First-principles data

Q: What does r2SCAN on HSE06 geometries give for the germanium–oxygen complex (Ge$_{Si}$–O$_{i}$) in alpha-quartz SiO$_2$ (charge +1, spin 1/2, about C1 symmetry, nucleus: Si with 4 O at 1.60 to 1.63 Å, 4.71 Å from the atom with the most spin)?
A: The net spin on the atom (in its Voronoi cell) is 0.001 electrons.

Task: estimate the r2SCAN on HSE06 geometries result for an oxygen vacancy defect in monoclinic HfO$_2$ (charge -1, spin 1/2, on the O site with 4 Hf at a mean 2.20 Å, about C1 symmetry, nucleus: Hf with 6 O at 2.09 to 2.21 Å, 3.26 Å from the atom with the most spin).
Answer: net spin on the atom (in its Voronoi cell) 0.195 electrons

Task: estimate the hybrid DFT (HSE06) result for a cobalt interstitial in Si (charge +1, spin 1, about Td symmetry, nucleus: Co with 10 Si at 2.42 to 2.74 Å, part of the defect and with the most spin).
Answer: net spin on the atom (in its Voronoi cell) 1.807 electrons, net s spin on the atom (in its PAW sphere) 0.009 electrons, net p spin on the atom (in its PAW sphere) 0.009 electrons and net d spin on the atom (in its PAW sphere) 1.795 electrons

Task: estimate the r2SCAN on HSE06 geometries result for C on Si's site in β-Si3N4 (P63/m) (charge +1, spin 1/2, about Cs symmetry, nucleus: Si with 4 N at 1.73 to 1.75 Å, 3.34 Å from the atom with the most spin, mean of 2 alike).
Answer: net spin on the atom (in its Voronoi cell) 0.000 electrons

Q: What does PBEsol on HSE06 geometries give for fluorine at the oxygen position in rutile TiO$_2$ (charge 0, spin 1/2, about Cs symmetry, nucleus: Ti with 5 O at 1.98 to 2.04 Å and 1 F at 2.08 Å, with the most spin)?
A: The net spin on the atom (in its Voronoi cell) is 0.418 electrons.

Q: What does r2SCAN on HSE06 geometries give for a carbon interstitial in alpha-Al$_2$O$_3$ (charge +1, spin 1/2, about C1 symmetry, nucleus: C with 2 O at 1.37 to 1.45 Å and 1 Al at 1.86 Å, part of the defect and with the most spin) (remark: this charge is never the stable one)?
A: The net spin on the atom (in its Voronoi cell) is 0.727 electrons.

Q: What does DD-PBE0 on HSE06 geometries give for an indium–phosphorus divacancy (Vac$_{In}$–Vac$_{P}$) in InP (charge +1, spin 1/2, about Cs symmetry, nucleus: P with 3 In at 2.55 to 2.56 Å, with the most spin)?
A: The net spin on the atom (in its Voronoi cell) is 0.668 electrons.

Q: What does hybrid DFT (HSE06) give for the fluorine–vacancy complex (F$_{O}$–Vac$_{O}$) in monoclinic ZrO$_2$ (charge 0, spin 1/2, on the O site with 4 Zr at a mean 2.21 Å and the O site with 3 Zr at a mean 2.09 Å, about C1 symmetry, nucleus: Zr with 7 O at 2.04 to 2.29 Å, 5.81 Å from the atom with the most spin)?
A: The net spin on the atom (in its Voronoi cell) is 0.007 electrons, the net s spin on the atom (in its PAW sphere) is 0.002 electrons and the net d spin on the atom (in its PAW sphere) is 0.006 electrons.

Task: estimate the hybrid DFT (HSE06) result for P on Si's site next to a vacancy of Si in zinc-blende SiGe (F-43m) (an ordered alloy, charge 0, spin 1/2, about C1 symmetry, nucleus: Si with 4 Ge at 2.40 to 2.41 Å, 2.4 Å from the atom with the most spin) (remark: the ground state is unsure).
Answer: net spin on the atom (in its Voronoi cell) 0.045 electrons, net s spin on the atom (in its PAW sphere) 0.001 electrons, net p spin on the atom (in its PAW sphere) 0.010 electrons and net d spin on the atom (in its PAW sphere) 0.003 electrons

Q: What does PBEsol on HSE06 geometries give for an oxygen vacancy defect in ZrHfO$_4$ (No. 7) (polar orthorhombic phase, Hf and Zr in alternate (001) planes, charge +1, spin 1/2, on the O site with 1 Hf and 2 Zr at a mean 2.11 Å, about C1 symmetry, nucleus: Hf with 6 O at 2.03 to 2.18 Å, 3.92 Å from the atom with the most spin)?
A: The net spin on the atom (in its Voronoi cell) is 0.172 electrons.

Q: What does hybrid DFT (HSE06) give for nickel at the silicon position in 4H-SiC (4H polytype, charge +1, spin 1/2, on the hexagonal site of Si, about Cs symmetry, nucleus: Si with 4 C at 1.87 to 1.89 Å, 3.13 Å from the atom with the most spin, mean of 2 alike)?
A: The net spin on the atom (in its Voronoi cell) is 0.013 electrons, the net s spin on the atom (in its PAW sphere) is 0.002 electrons, the net p spin on the atom (in its PAW sphere) is 0.005 electrons and the net d spin on the atom (in its PAW sphere) is 0.002 electrons.

Q: What does r2SCAN on HSE06 geometries give for the oxygen–vacancy complex (O$_{As}$–Vac$_{Ga}$) in GaAs (charge -1, spin 1/2, about Cs symmetry, nucleus: As with 4 Ga at 2.45 to 2.47 Å, 4.16 Å from the atom with the most spin, mean of 2 alike, the lower in isotropic coupling's size of 2 such)?
A: The net spin on the atom (in its Voronoi cell) is 0.022 electrons.

Task: estimate the r2SCAN on HSE06 geometries result for phosphorus at the nitrogen position in AlN (charge +1, spin 1/2, about C3v symmetry, nucleus: P with 4 Al at 2.22 to 2.42 Å, part of the defect and with the most spin).
Answer: net spin on the atom (in its Voronoi cell) 0.485 electrons